At the PET-MAD-S 1.6 (machine-learned potential) level, orthorhombic ordered ZrTa<sub>0.5</sub>Nb<sub>0.5</sub>N<sub>2</sub> [Pmm2] (under biaxial strain of +2% in the (001) plane) shows a strain energy E<sub>s</sub> of 15.27 meV per atom and a ⟨σ<sub>∥</sub>⟩ (tension positive) of 10.60 GPa.
According to LDA, Na5LiSe6 [Amm2] (remark: doubtful) has a N(E) within ~0.4 eV of E<sub>F</sub> of 0.364 states/eV per atom.
At the PBEsol level, tetragonal CoAgZn<sub>2</sub> [P4/mmm] (under biaxial strain of -1% in the (001) plane) shows a mean Fermi speed of 4.513 10⁵ m/s.
According to r2SCAN, trigonal HfZrTiN<sub>3</sub> [P3m1] (ε<sub>biax</sub> = +1.6% in the (0001) plane, all other strains zero) has a N(E) within ~0.4 eV of E<sub>F</sub> of 0.358 states/eV per atom, a strain energy E<sub>s</sub> of 10.61 meV per atom and a ⟨σ<sub>∥</sub>⟩ (tension positive) of 9.556 GPa.
According to PBEsol, rhombohedral TaNbMoP<sub>3</sub> [R3] has a volume per atom of 15.0 Å^3/atom.
Experiment gives ZnSe0.5Te0.5 (alloy, F-43m) a band gap of 2.12 eV. At the PBEsol level, Zn2SeTe [P-4m2] shows a calculated band gap of 0.91 eV.
At the r2SCAN level, monoclinic Y<sub>3</sub>Ga<sub>2</sub>Al<sub>3</sub>N<sub>8</sub> [Pm] shows a ⟨d<sub>NN</sub>⟩ (Y site, 4-fold coordination) of 2.226 Å.
According to PBEsol, trigonal Al<sub>3</sub>PSb<sub>2</sub> [P3m1] (at the lattice parameters of Al<sub>3</sub>AsSb<sub>2</sub>) has a modulus of rigidity (Hill average) of 30.17 GPa, a Hill-averaged Young's modulus of 75.91 GPa, an elastic stiffness constant C<sub>11</sub> of 94.07 GPa, an elastic stiffness constant C<sub>12</sub> of 34.78 GPa, an elastic stiffness constant C<sub>13</sub> of 24.65 GPa and an elastic stiffness constant C<sub>33</sub> of 115.1 GPa.
At the PBEsol level, baddeleyite TiO<sub>2</sub> (ε<sub>biax</sub> = +3% in the (100) plane, all other strains zero) shows an average nearest-neighbour interatomic distance of 1.898 Å and a min. Ti–1NN distance of 1.868 Å.
According to LDA (VWN), orthorhombic BiGaPSb [Pmm2] has a N(E) within ~0.2 eV of E<sub>F</sub> of 0.387 states/eV per atom and a mean Fermi speed of 5.245 10⁵ m/s.
According to PBEsol, tetragonal Li<sub>2</sub>TiSiO<sub>5</sub> [P4/nmm] has a softest optical mode frequency at q = 0 (negative if unstable) of -34.49 cm-1, an average high-frequency dielectric constant of 3.596, a polarization-averaged long-wavelength refractive index of 1.896 and a birefringence (n<sub>e</sub> − n<sub>o</sub>) of -0.062.
At the PBEsol level, Nb<sub>2</sub>CAs MAX phase shows a formation enthalpy of -0.74 eV per atom.